uncovered (0001) face of ruthenium, surface Ru atom (bonded to H and 9 Ru; level with the adsorbate-free surface's top heavy atom; one of 2 alike) beside the adsorbed product of the step NH3 → NH2* + H* (NH3 dissociates at a bond to H), adsorption density 0.99 nm⁻² by PBEsol ΔSCF on r2SCAN+rVV10 geometries (remark: the product may have lower forms) → binding energy of the Ru 3d5/2 photoemission line (zero at the Fermi level, calibrated using one measured line) 279.67 eV, Ru 3d5/2 BE shift from the substrate signal -0.32 eV
alpha-Al2O3 [R-3c], Pd-for-Al substitution by HSE06 (remark: less sure for a partly filled d or f shell; the host's gap may be too narrow) → (1+/0) defect level above the top of the valence band 2.91 eV, (1+/0) defect level below the bottom of the conduction band 5.20 eV, (0/1−) defect level above the top of the valence band 3.60 eV, (0/1−) defect level below the bottom of the conduction band 4.51 eV, (1−/2−) defect level above the top of the valence band 5.72 eV, (1−/2−) defect level below the bottom of the conduction band 2.39 eV
gas-phase dissociative ionization e⁻ + TaCl2(OEt) → TaCl2⁺ + OEt + 2 e⁻ by CCSD(T)//ωB97X-D3(BJ) (remark: not checked against measurements; a structure keeps a stray imaginary mode) → E_th (thermochemical, 0 K) 13.03 eV
the reaction Mo(PF3)6(g) + 6 N2O(g) → Mo(s) + 6 POF3(g) + 6 N2(g) by rev-vdW-DF2 (remark: this method missed its lab check, putting depositions too far uphill) → reaction energy (electronic) -15.22 eV, free energy change of the reaction at 200 °C, 1 bar of each gas -19.10 eV, free energy change of the reaction at 300 °C, 1 bar of each gas -19.83 eV, free energy change of the reaction at 400 °C, 1 bar of each gas -20.55 eV
NaHg2 [P6/mmm], r2SCAN-optimized geometry by PBEsol (remark: the lattice has imaginary phonons at 295 K in one or more functionals) → v_F (Fermi-surface average) 11.3 ×10⁵ m/s
aq. reaction producing GeF(SiH3)3 + H2 from HF + GeH(SiH3)3, 1 M undissociated species in pure water, implicit solvent only by ωB97M-V/C-PCM//B3LYP-D4 (remark: checked against only a few measurements) → Gibbs free energy of reaction at 25 °C -17.6 kJ/mol
O-precovered Rh(111) (11.9 O per nm²) with adsorbed O2, lateral cell area: 1.01 nm² by RPBE//rev-vdW-DF2 (remark: the same calculation in rev-vdW-DF2 missed its lab check on clean surfaces; an adsorbed state may be short-lived) → change in adsorbate binding energy from the clean surface (positive = weakened, negative = strengthened) 1.47 eV
reaction Cu(acac)2(g) + 8 Al(CH3)2Cl(g) → CuAl2(s) + 2 Al(acac)(CH3)2(g) + 4 Al(CH3)Cl2(g) + 8 CH3(g), acac: acetylacetonate by rev-vdW-DF2 (remark: this method missed its lab check, putting depositions too far uphill) → reaction energy (electronic) 9.38 eV, free energy change of the reaction at 200 °C, 1 bar of each gas 5.95 eV, free energy change of the reaction at 300 °C, 1 bar of each gas 5.38 eV, free energy change of the reaction at 400 °C, 1 bar of each gas 4.80 eV
gas-phase reaction S(OiPr)2 → S(OiPr) + OiPr by PBE0-D3(BJ) (remark: not checked against measurements) → enthalpy of bond dissociation at 298 K 257.3 kJ/mol, reaction entropy at 298 K and 1 bar 202 J/(mol K)
wurtzite AlN with In on 8.33% of the cation sites, with the dopants filling whole columns along c, stress-free, Al44In4N48 cell, uniform polarization reversal through the layered hexagonal structure by r2SCAN+rVV10 (remark: this method missed its lab check; real films switch at far lower fields) → ideal coercive field from the steepest point of the switching energy profile, forward 36.3 MV/cm, theoretical intrinsic coercivity from the steepest slope of the polarization-reversal path, backward 36.3 MV/cm
HfO2 in the tetragonal P42/nmc phase with 12.5% titanium substitution on the cation sublattice, zero pressure, one Hf28Ti4O64 SQS by r2SCAN+rVV10 (remark: not checked against measurements; the tetragonal cell is distorted, and is tetragonal only on average) → pseudocubic short-axis length 5.019 Å, intermediate pseudocubic lattice parameter 5.041 Å, longest pseudocubic lattice constant 5.207 Å
Ga dangling bond back-bonded to three N atoms near the interface of Si3N4 on the polar faces of Al0.25Ga0.75N, in the Al0.25Ga0.75N layer, 0.6 Å from its metal-polar (0001) boundary with Si3N4 (interface 1) by r²SCAN (remark: one site in one model; the defect moves or rebonds away from this site; the same calculation in HSE06 failed its lab check on Si and SiC) → ε(+1/-1) − E_VBM, Al0.25Ga0.75N 2.01 eV
the gas-phase insertion SiH2I2 + SiCl2 → SiHCl2SiHI2 by PW6B95-D3(BJ)//ωB97X-D3(BJ) (remark: the same calculation in ωB97M-V missed its lab check on activation energies) → enthalpy of the singlet transition state relative to the separated reactants at 298 K 50.6 kJ/mol
InGaZnO4 [P2/m], Zn-on-Ga antisite paired with a Zn-on-Ga antisite, Ga and Zn ordered in rows, charge +1, spin 3/2, about Cs symmetry, nucleus: Zn with 4 O at 1.95 to 2.00 Å, part of the defect, 2.52 Å from the atom with the most spin by PBEsol on HSE06 geometries (remark: a mean over unlike nuclei or directions; the isotropic part lacks core polarization) → isotropic hyperfine coupling constant of ⁶⁷Zn -6.06 MHz, ⁶⁷Zn dipolar hyperfine coupling T (A∥ = a_iso + 2T) 1.40 MHz
wurtzite ZnO [P63mc], vacancy on Zn's site, [defect] = 1×10²⁰ cm⁻³, q = -2, ignoring scattering from mobile carriers by PBEsol (partly with r2SCAN force constants) + T-matrix and Boltzmann transport (remark: the same calculation in r2SCAN missed its lab check on dopants that give free carriers; the defect's scattering is probably a little low; the longest shear waves are probably too slow; a lower structure may have been missed; this charge state may not be the stable one; rough, as an atom is too loosely held to be harmonic) → defect contribution to the mean phonon scattering rate at 0.5 THz 1.2 ns⁻¹, defect contribution to the mean phonon scattering rate at 1 THz 28 ns⁻¹
perovskite compound PbTiO3, Amm2 phase, (001) film biaxially strained by +2%, pseudocubic setting with a ≤ b by r2SCAN+rVV10 (remark: this method missed its lab check; the cell is polar, so this may be a frozen ferroelectric's response; r2SCAN+rVV10 missed a lab check of how strain shifts anatase's soft mode) → soft TO mode frequency for E ∥ a 45 cm^-1, frequency of the soft mode polarized along b 45 cm^-1, ω_soft (E ∥ c) 72 cm^-1, soft-mode dielectric strength normalised to the sum over all polar phonons (E ∥ a) 0.90, relative weight of the soft mode in the phonon part of the permittivity (E ∥ b) 0.90, relative contribution of the soft mode to the lattice dielectric constant along c 0.74
V_O in TiN(111)/o-Hf0.5Zr0.5O2/TiN(111) with 5.6 excess O/nm², 6.3×10¹³ defects/cm² in orthorhombic Hf0.5Zr0.5O2, on sites bonded to 2 Hf and 2 Zr, 8.9 Å from the electrode's outermost atomic layer at interface 1 by r²SCAN (remark: one site in one model) → number of electrons transferred from the defect to the electrode (Bader) 0.01, shortest interatomic distance across the vacancy (Hf–Zr) 3.37 Å
the gas-phase reaction [ZnMe(OtBu)]2 → 2 ZnMe(OtBu) by a collision-limit estimate on CCSD(T)//PBE0-D3(BJ) (remark: not checked against measurements) → log10 of an upper bound on the high-pressure rate constant in s⁻¹ at 200 °C 0.2, log10 of an upper bound on the high-pressure rate constant in s⁻¹ at 300 °C 3.6, log10 of an upper bound on the high-pressure rate constant in s⁻¹ at 400 °C 6.0
atomic H on the hydroxylated monoclinic HfO2(001) surface carrying 7.6 bridging OH groups per nm², 0.95/nm² coverage by r2SCAN+rVV10 → surface deformation energy 1.49 eV, E_int between the deformed adsorbate and surface -2.01 eV, E_c^nl contribution to E_ads -0.08 eV, change in zero-point energy upon adsorption 0.31 eV, highest normal-mode wavenumber of the adsorbate in the harmonic approximation 3714 cm^-1
amorphous In-Ga-Zn oxide (In:Ga:Zn = 5:1:6), O atom (bonded to 2 In and 2 Zn; 2.52 Å from the defect) at an O vacancy (charge 0; the missing O was bonded to 2 In and 2 Zn; nearest metals In at 1.6 Å, Zn at 1.8 Å, Zn at 2.1 Å, In at 2.3 Å and Ga at 3.7 Å) by r²SCAN (remark: not checked against measurements; a learned potential made the glass; with the core hole its sign may differ) → initial-state chemical shift of the O 1s binding energy from its mean in the defect-free film 0.14 eV, O 1s binding energy shift in the initial-state approximation, relative to the same atom without the defect 0.26 eV
diamond cubic Si, Al–vacancy pair, charge 0, spin 1/2, about C2h symmetry, nucleus: Si with 4 Si at 2.35 to 2.36 Å, 3.96 Å from the atom with the most spin, mean of 4 alike by HSE06 (remark: sensitive to the k-mesh; the isotropic part lacks core polarization) → ²⁹Si isotropic hyperfine coupling constant -8.11 MHz, A_dip(²⁹Si) (A∥ = A_iso + 2A_dip) -3.01 MHz
one Mo atom on suspended single-layer 1H-MoS2 with two vertically aligned S vacancies, one per face by r2SCAN+rVV10 (remark: not checked against measurements; assumes that the spin changes freely) → activation energy for penetration of the sheet from the site where it lands 2.69 eV
aqueous cleavage of the B-O bond of [B(OH)3-OSiH3]⁻ (a cluster model of borosilicate glass) by HF with H3O⁺, 3 further explicit waters, etchant at 1 mol/L, its parts already together, dissociative path by ωB97M-V/C-PCM//B3LYP-D4 (remark: this method missed its lab check) → Gibbs energy change ΔG for forming the prereaction complex from the separated reactants at 25 °C -60.8 kJ/mol, Gibbs energy of the first transition state relative to the separated reactants (B-O breaks, 25 °C) -31.5 kJ/mol, G_INT − ΣG(isolated reactants) at 25 °C for the bond-broken intermediate with the vacated site unoccupied -80.7 kJ/mol, relative Gibbs energy of TS2 (B-F formation and H transfer, 25 °C, separated reactants = 0) -43.2 kJ/mol, Gibbs free energy of the product complex relative to the separated reactants at 25 °C -76.6 kJ/mol
Ru on W's site beside a vacancy of Se in free-standing monolayer 2H-WSe2 by HSE06 → favored charge state with the Fermi energy at the gap centre 0.00 e, q_max (stable charge states) 1 e, most negative stable charge state -1 e
uncovered (111) face of iridium, C atom (in C14H17Ru; bonded to H and C, and to 2 Ir of the surface) of reacted Ru(EtCp)2 (split into C14H17Ru (on Ir) and H (on Ir)), adsorption density 0.98 nm⁻² by PBEsol ΔSCF on r2SCAN+rVV10 geometries (remark: not checked against measurements; other products may be lower) → C 1s chemical shift ΔE_b against C with H, 2 C and Ru neighbours (the heavy ones at 1.43, 1.43 and 2.18 Å) in Ru(EtCp)2 vapour, corrected by adding the work function of the adsorbate-free substrate -0.39 eV
B-Ta2O5, Bi-for-Ta substitution by DD-RSH-CAM → minimum Bi–O interatomic distance in charge state +2 1.96 Å, Bi dopant offset from the lattice site at q = +2 0.27 Å, minimum Bi–O interatomic distance in charge state +1 2.00 Å, Bi dopant offset from the lattice site at q = +1 0.17 Å, minimum Bi–O interatomic distance in charge state 0 1.97 Å, Bi dopant offset from the lattice site at q = 0 0.06 Å
OH-terminated α-cristobalite SiO2(101) with 4.9 OH nm⁻² as single silanols, reaction O-H* + SiH3(NSi2H6) → O-SiH2(NSi2H6)* + H2 (first ligand exchange), lateral cell size 1.63 nm² by transition-state theory on HSE06-D3(BJ)//r2SCAN+rVV10 with a ωB97M-V cluster correction (remark: r2SCAN+rVV10 missed its lab check on barriers) → log10(k_f/s⁻¹) at 300 °C starting from the adsorbed pre-reaction complex -1.8, log10(k_f/s⁻¹) at 400 °C starting from the adsorbed pre-reaction complex 0.1
Mg_Nb defect 1.2 Å beneath the Si-terminated (10-12) surface of NbSi2 by BEEF-vdW on rescaled rev-vdW-DF2 geometries (remark: the same calculation in rev-vdW-DF2 missed its lab check on pure metals) → Mg-for-Nb substitution energy vs. solid magnesium and niobium 1.15 eV, ΔE_seg (this site minus the equivalent site at 4.1 Å depth) -1.82 eV
Al2Y [Fd-3m], Al self-interstitial by PBEsol + defect scattering theory (remark: not checked against measurements; a host atom left its site as it relaxed) → dilute-limit defect resistivity per at.% 37.6 μΩ cm per at.%
reaction of H3PO4 with GaCl2(H2O)–NH2 (model compound for GaN) that cleaves the Ga–N linkage in aqueous solution, 3 extra explicit H2O, [etchant] = 1 M, incoming ligand coordinates to the metal first by ωB97M-V/SMD//B3LYP-D4 (remark: this method missed its lab check; includes the metal's uptake of water; the metal may hold too few waters) → electronic energy of the entrance-channel complex relative to the separated-reactant asymptote -48.7 kJ/mol, electronic energy of the Ga–O bond-forming first transition state with respect to the separated reactants -44.1 kJ/mol, INT electronic energy vs. separated reactants (non-water ligand added to metal, target bond unbroken) -78.7 kJ/mol, relative electronic energy of TS2 (Ga-N scission, separated reactants as zero) -15.8 kJ/mol, electronic energy of the product complex relative to the isolated reactants -83.2 kJ/mol
TiSi2 [Cmcm], at stoichiometry by RPBE + transition-state theory with r2SCAN vibrations (remark: the same calculation in r2SCAN missed its lab check on diffusion in compounds; leaves out a mechanism that could be faster; a lower path may exist) → activation energy for net-transport (not tracer) diffusion of Si along the a axis at 300 °C 1.60 eV, log10 of the mass-transport (non-tracer) diffusion coefficient of Si along the a axis in cm²/s at 100 °C -23.0, log10 of the mass-transport (non-tracer) diffusion coefficient of Si along the a axis in cm²/s at 300 °C -15.4, log10 of the mass-transport (non-tracer) diffusion coefficient of Si along the a axis in cm²/s at 400 °C -13.3
non-crystalline TiO2 with 4.1 surface OH groups per square nanometer, inhibitor layer of trimethoxy(propyl)silane (bound by Si(nPr)(OMe)3 + H* → SiC5H13O2* + CH4O), slab cell with a surface area of 1.46 nm² by optB88-vdW//r2SCAN+rVV10 (remark: r2SCAN+rVV10 missed its lab check on layers' densities and losses; one patch of a glass that a learned potential made; sensitive to the site) → incremental reaction energy per molecule from 0 to 0.7 molecules per nm² -1.29 eV, incremental reaction energy per molecule from 0.7 to 1.4 molecules per nm² -1.11 eV, incremental reaction energy per molecule from 1.4 to 2 molecules per nm² -0.79 eV, incremental reaction energy per molecule from 2 to 2.7 molecules per nm² -0.49 eV